Computed values

When CrB-type ScGa is calculated with GGA-PBEsol, the heat of formation is -0.64 eV/atom.
We ran r²SCAN on europium replacing barium (Eu_Ba) in SrSi2-type barium silicide (1 out of 8) and found that its ΔE_sub is 0.00 eV.
When TiPtAuCu (I-4m2, tetragonal) is calculated with HSE (remark: doubtful: the average over energy may be far from the value at the Fermi level itself, and can even change the other way), the density of states within about 0.2 eV of the Fermi energy is 0.324 states/eV per atom.
We ran mBEEF on the (1 0 0) surface plane of HfGe2BiO8 (I-4m2, tetragonal) (6.8 Å slab) (remark: doubtful: it includes the strain energy of another functional's geometry) and found that its surface formation energy is 0.68 J/m².